Relaxed structures from a DFT study of AlI adsorbed on Al/Cu-terminated η2-CuAl(001) (axes b < c < a)

They can include metastable forms and reference structures, such as a clean host or a free molecule. Learned potentials proposed many of the starting structures, and made any amorphous part.

A slab (Al61Cu55I), relaxed in rev-vdW-DF2 with the first 80 atoms held:
117
Lattice="11.861 0 0 -5.7262 10.3872 0 0 0 27.5" pbc="T T F"
Al 3.222 1.439 6
Cu 5.719 1.651 6.026
Al -0.295 3.516 6
Cu 2.202 3.728 6.026
Al 8.048 5.594 6
Cu -1.315 5.806 6.026
Al 4.531 7.671 6
Cu 7.028 7.883 6.026
Al 1.013 9.749 6
Cu 3.511 9.961 6.026
Al 8.217 1.863 6.053
Al 4.699 3.94 6.053
Al 1.182 6.018 6.053
Al -2.335 8.095 6.053
Al 6.008 10.173 6.053
Cu 1.074 1.818 7.314
Cu 9.417 3.895 7.314
Cu 5.9 5.973 7.314
Cu 2.382 8.05 7.314
Cu -1.135 10.128 7.314
Cu 10.333 1.429 7.399
Cu 6.815 3.507 7.399
Cu 3.298 5.584 7.399
Cu -0.219 7.662 7.399
Cu -3.737 9.739 7.399
Al 5.745 1.694 8.638
Al 2.228 3.772 8.638
Al -1.29 5.849 8.638
Al 7.054 7.926 8.638
Al 3.536 10.004 8.638
Al 2.954 0.985 8.86
Al -0.563 3.063 8.86
Al 7.78 5.14 8.86
Al 4.263 7.217 8.86
Al 0.745 9.295 8.86
Al 0.163 0.276 9.083
Al 8.507 2.353 9.083
Al 4.989 4.431 9.083
Al 1.472 6.508 9.083
Al -2.046 8.586 9.083
Cu 7.436 0.541 10.321
Cu 3.919 2.618 10.321
Cu 0.401 4.696 10.321
Cu -3.116 6.773 10.321
Cu 5.227 8.851 10.321
Cu 4.834 0.152 10.406
Cu 1.317 2.229 10.406
Cu -2.201 4.307 10.406
Cu 6.143 6.384 10.406
Cu 2.625 8.462 10.406
Al 9.552 0.107 11.668
Cu 0.189 0.319 11.694
Al 2.686 0.531 11.72
Al 6.035 2.185 11.668
Cu 8.532 2.397 11.694
Al -0.832 2.608 11.72
Al 2.517 4.262 11.668
Cu 5.015 4.474 11.694
Al 7.512 4.686 11.72
Al -1 6.34 11.668
Cu 1.497 6.551 11.694
Al 3.995 6.763 11.72
Al -4.518 8.417 11.668
Cu -2.02 8.629 11.694
Al 0.477 8.841 11.72
Cu 7.404 0.486 12.982
Cu 3.886 2.564 12.982
Cu 0.369 4.641 12.982
Cu -3.148 6.718 12.982
Cu 5.195 8.796 12.982
Cu 4.802 0.097 13.067
Cu 1.284 2.175 13.067
Cu -2.233 4.252 13.067
Cu 6.111 6.33 13.067
Cu 2.593 8.407 13.067
Al 0.214 0.362 14.305
Al 8.557 2.44 14.305
Al 5.04 4.517 14.305
Al 1.523 6.595 14.305
Al -1.995 8.672 14.305
Al 5.777 1.763 14.532
Al 2.263 3.835 14.527
Al -1.257 5.922 14.516
Al 7.092 7.99 14.528
Al 3.554 10.02 14.602
Al 2.98 1.03 14.736
Al 7.815 5.19 14.749
Al 4.308 7.238 14.736
Al 0.737 9.341 14.732
Al -0.546 3.125 14.778
Cu 10.277 1.287 16.048
Cu 7.696 0.957 16.111
Cu 6.752 3.363 16.073
Cu 3.201 5.437 16.067
Cu -0.307 7.507 16.065
Cu 5.466 9.28 16.14
Cu -3.835 9.613 16.062
Cu 4.181 3.058 16.167
Cu 0.637 5.105 16.184
Cu -2.869 7.219 16.156
Al 5.413 5.151 17.104
Al 1.896 7.233 17.125
Al -1.632 9.292 17.117
Cu 3.07 1.135 17.229
Cu 7.852 5.33 17.25
Cu 4.351 7.36 17.226
Cu 0.824 9.444 17.217
Al 5.549 1.316 17.315
Cu -0.517 3.164 17.323
Al 1.957 3.325 17.273
Al -1.553 5.43 17.271
Al 6.823 7.591 17.344
Al 0.592 0.887 17.36
Al 8.827 3.069 17.395
Al 3.315 9.623 17.527
Al 9.95 1.252 18.838
I 0.365 0.435 20.12

A slab (Al61Cu55I), relaxed in rev-vdW-DF2 with the first 80 atoms held:
117
Lattice="11.861 0 0 -5.7262 10.3872 0 0 0 27.5" pbc="T T F"
Al 3.222 1.439 6
Cu 5.719 1.651 6.026
Al -0.295 3.516 6
Cu 2.202 3.728 6.026
Al 8.048 5.594 6
Cu -1.315 5.806 6.026
Al 4.531 7.671 6
Cu 7.028 7.883 6.026
Al 1.013 9.749 6
Cu 3.511 9.961 6.026
Al 8.217 1.863 6.053
Al 4.699 3.94 6.053
Al 1.182 6.018 6.053
Al -2.335 8.095 6.053
Al 6.008 10.173 6.053
Cu 1.074 1.818 7.314
Cu 9.417 3.895 7.314
Cu 5.9 5.973 7.314
Cu 2.382 8.05 7.314
Cu -1.135 10.128 7.314
Cu 10.333 1.429 7.399
Cu 6.815 3.507 7.399
Cu 3.298 5.584 7.399
Cu -0.219 7.662 7.399
Cu -3.737 9.739 7.399
Al 5.745 1.694 8.638
Al 2.228 3.772 8.638
Al -1.29 5.849 8.638
Al 7.054 7.926 8.638
Al 3.536 10.004 8.638
Al 2.954 0.985 8.86
Al -0.563 3.063 8.86
Al 7.78 5.14 8.86
Al 4.263 7.217 8.86
Al 0.745 9.295 8.86
Al 0.163 0.276 9.083
Al 8.507 2.353 9.083
Al 4.989 4.431 9.083
Al 1.472 6.508 9.083
Al -2.046 8.586 9.083
Cu 7.436 0.541 10.321
Cu 3.919 2.618 10.321
Cu 0.401 4.696 10.321
Cu -3.116 6.773 10.321
Cu 5.227 8.851 10.321
Cu 4.834 0.152 10.406
Cu 1.317 2.229 10.406
Cu -2.201 4.307 10.406
Cu 6.143 6.384 10.406
Cu 2.625 8.462 10.406
Al 9.552 0.107 11.668
Cu 0.189 0.319 11.694
Al 2.686 0.531 11.72
Al 6.035 2.185 11.668
Cu 8.532 2.397 11.694
Al -0.832 2.608 11.72
Al 2.517 4.262 11.668
Cu 5.015 4.474 11.694
Al 7.512 4.686 11.72
Al -1 6.34 11.668
Cu 1.497 6.551 11.694
Al 3.995 6.763 11.72
Al -4.518 8.417 11.668
Cu -2.02 8.629 11.694
Al 0.477 8.841 11.72
Cu 7.404 0.486 12.982
Cu 3.886 2.564 12.982
Cu 0.369 4.641 12.982
Cu -3.148 6.718 12.982
Cu 5.195 8.796 12.982
Cu 4.802 0.097 13.067
Cu 1.284 2.175 13.067
Cu -2.233 4.252 13.067
Cu 6.111 6.33 13.067
Cu 2.593 8.407 13.067
Al 0.214 0.362 14.305
Al 8.557 2.44 14.305
Al 5.04 4.517 14.305
Al 1.523 6.595 14.305
Al -1.995 8.672 14.305
Al 5.784 1.761 14.539
Al 2.267 3.84 14.528
Al 3.577 10.072 14.528
Al -1.244 5.862 14.575
Al 7.042 7.973 14.575
Al -0.514 3.08 14.737
Al 4.254 7.269 14.737
Al 2.993 1.035 14.752
Al 7.801 5.176 14.765
Al 0.77 9.353 14.752
Cu -2.895 7.147 15.953
Cu -0.334 7.556 16.032
Cu -3.774 9.587 16.031
Cu 10.243 1.289 16.069
Cu 6.737 3.374 16.094
Cu 3.219 5.438 16.069
Cu 7.679 0.978 16.18
Cu 4.184 3.042 16.18
Cu 0.663 5.14 16.189
Cu 5.49 9.294 16.189
Al 0.59 0.963 17.117
Al 8.946 3.101 17.126
Al 5.432 5.177 17.126
Al 1.867 7.214 17.117
Cu -0.466 3.216 17.232
Cu 4.35 7.377 17.232
Cu 3.043 1.095 17.256
Al 5.468 1.225 17.284
Al 2.006 3.366 17.299
Cu 7.897 5.338 17.306
Cu 0.799 9.426 17.256
Al 3.288 9.613 17.299
Al -1.443 5.533 17.465
Al 6.851 7.64 17.466
Al -1.75 9.086 17.578
Al -2.879 7.174 18.998
I -3.283 6.48 21.413

A slab (Al61Cu55I), relaxed in rev-vdW-DF2 with the first 80 atoms held:
117
Lattice="11.861 0 0 -5.7262 10.3872 0 0 0 27.5" pbc="T T F"
Al 3.222 1.439 6
Cu 5.719 1.651 6.026
Al -0.295 3.516 6
Cu 2.202 3.728 6.026
Al 8.048 5.594 6
Cu -1.315 5.806 6.026
Al 4.531 7.671 6
Cu 7.028 7.883 6.026
Al 1.013 9.749 6
Cu 3.511 9.961 6.026
Al 8.217 1.863 6.053
Al 4.699 3.94 6.053
Al 1.182 6.018 6.053
Al -2.335 8.095 6.053
Al 6.008 10.173 6.053
Cu 1.074 1.818 7.314
Cu 9.417 3.895 7.314
Cu 5.9 5.973 7.314
Cu 2.382 8.05 7.314
Cu -1.135 10.128 7.314
Cu 10.333 1.429 7.399
Cu 6.815 3.507 7.399
Cu 3.298 5.584 7.399
Cu -0.219 7.662 7.399
Cu -3.737 9.739 7.399
Al 5.745 1.694 8.638
Al 2.228 3.772 8.638
Al -1.29 5.849 8.638
Al 7.054 7.926 8.638
Al 3.536 10.004 8.638
Al 2.954 0.985 8.86
Al -0.563 3.063 8.86
Al 7.78 5.14 8.86
Al 4.263 7.217 8.86
Al 0.745 9.295 8.86
Al 0.163 0.276 9.083
Al 8.507 2.353 9.083
Al 4.989 4.431 9.083
Al 1.472 6.508 9.083
Al -2.046 8.586 9.083
Cu 7.436 0.541 10.321
Cu 3.919 2.618 10.321
Cu 0.401 4.696 10.321
Cu -3.116 6.773 10.321
Cu 5.227 8.851 10.321
Cu 4.834 0.152 10.406
Cu 1.317 2.229 10.406
Cu -2.201 4.307 10.406
Cu 6.143 6.384 10.406
Cu 2.625 8.462 10.406
Al 9.552 0.107 11.668
Cu 0.189 0.319 11.694
Al 2.686 0.531 11.72
Al 6.035 2.185 11.668
Cu 8.532 2.397 11.694
Al -0.832 2.608 11.72
Al 2.517 4.262 11.668
Cu 5.015 4.474 11.694
Al 7.512 4.686 11.72
Al -1 6.34 11.668
Cu 1.497 6.551 11.694
Al 3.995 6.763 11.72
Al -4.518 8.417 11.668
Cu -2.02 8.629 11.694
Al 0.477 8.841 11.72
Cu 7.404 0.486 12.982
Cu 3.886 2.564 12.982
Cu 0.369 4.641 12.982
Cu -3.148 6.718 12.982
Cu 5.195 8.796 12.982
Cu 4.802 0.097 13.067
Cu 1.284 2.175 13.067
Cu -2.233 4.252 13.067
Cu 6.111 6.33 13.067
Cu 2.593 8.407 13.067
Al 0.214 0.362 14.305
Al 8.557 2.44 14.305
Al 5.04 4.517 14.305
Al 1.523 6.595 14.305
Al -1.995 8.672 14.305
Al -1.247 5.915 14.518
Al 7.09 7.989 14.525
Al 3.572 10.074 14.519
Al 5.777 1.734 14.577
Al 2.247 3.818 14.577
Al -0.568 3.116 14.733
Al 7.806 5.187 14.742
Al 4.292 7.264 14.741
Al 0.794 9.317 14.733
Al 2.988 1.04 14.777
Cu 10.235 1.292 16.056
Cu 4.178 3.058 16.148
Cu 6.715 3.392 16.074
Cu 3.245 5.441 16.073
Cu -0.293 7.509 16.056
Cu -3.826 9.588 16.07
Cu 7.691 0.98 16.176
Cu 0.66 5.131 16.172
Cu -2.856 7.208 16.159
Cu 5.482 9.29 16.159
Al 0.571 1.01 17.12
Al 8.905 3.063 17.133
Al 1.9 7.199 17.136
Al -1.602 9.296 17.119
Cu -0.5 3.215 17.233
Cu 7.875 5.296 17.238
Cu 4.353 7.377 17.236
Cu 0.846 9.425 17.232
Cu 3.021 1.099 17.265
Al -1.518 5.463 17.298
Al 6.807 7.509 17.27
Al 3.307 9.617 17.298
Al 5.383 5.102 17.361
Al 5.605 1.299 17.471
Al 1.946 3.463 17.473
Al 3.978 2.724 18.884
I 5.158 4.735 20.157
